Compound, Symmetry, Functional, Density of states at the Fermi level [per eV per atom]
hexagonal Hg3 Yb1, #194, r2SCAN, 0.54
tetragonal La1 Mn1 O4 Sr1, #107, r²SCAN+U, 0.14
hexagonal Ge2 Mn3 Si1 Zr3, #189, r2SCAN, 0.40
Sn5AsTe4, I4, r²SCAN+rVV10, 0.35
LaAg2In3, C2/m, r2SCAN, 0.40
orthorhombic Cu3 Ni9 Ta4, #25, r2SCAN, 0.45
hexagonal Co1 Ga2 Nb6, #189, r2SCAN, 0.57
Sc2PdGa, P4/mmm, r2SCAN, 0.47
Hf2Zr3Ni2, C2/m, r2SCAN, 0.96
orthorhombic Au3 Pt1 Sr4, #25, r2SCAN, 0.48
rhombohedral As1 Bi6 O12, #148, r2SCAN, 0.48
hexagonal Hf1 Sr1 Zn4, #191, r2SCAN, 0.37
Nb4VSi3, I4/mcm, r2SCAN, 0.41
tetragonal Ba2 Pd3 Sb4 Zn1, #115, r²SCAN+rVV10, 0.35
monoclinic Ba2 Ga2 In1, #15, r2SCAN, 0.61
tetragonal Ge1 La1 Ni2 Sn1, #129, r2SCAN, 0.62